DFT results

When Hf2C (space group R-3m) is calculated with LDA, the electronic density of states near the Fermi level (within about 0.2 eV) is 0.509 states/eV per atom and the mean magnitude of the group velocity on the Fermi surface is 4.100 10⁵ m/s.

When Ge1 Si1 (space group Imm2, #44) (-2.4% biaxial strain parallel to (001), zero out-of-plane strain) is calculated with HSE06, the theoretical minimum direct energy gap is 1.035 eV, the elastic strain energy is 17.43 meV atom⁻¹ and the average in-plane stress (σ$_{xx}$ + σ$_{yy}$)/2 (tensile > 0) is -5.198 GPa.

When Ba1 Sr1 Zn4 (space group Imm2, #44) is calculated with r2SCAN, the intrinsic resistivity at 300 K is 75.0 μΩ cm.

When Ge2 Si1 Sn1 (space group P$\bar{4}$m2, #115) (ε$_{biax}$ = -2.25% in the (001) plane) is calculated with r2SCAN, the volume per atom is 24.0 Å³/atom.